Simulation summary

diamond (111) terminated with 2/3 F and 1/3 H under −1.7% strain by VASP (PBE) -> grafting energy 0.736 eV per site
Si(111) terminated with 2/3 H and 1/3 I under −1.5% strain by PBEsol -> grafting energy -0.270 eV per site
CN/F/I-functionalized Si(111) (1/3 coverage each, ε = +1%) by VASP (PBE) -> grafting energy -0.500 eV per site, ionization potential 6.53 eV, electron affinity χ 6.02 eV
NC on the Si face of 3C-SiC(111) at −3% strain by VASP (PBE) -> grafting energy -0.0334 eV per site, ionization potential 9.89 eV, electron affinity χ 8.78 eV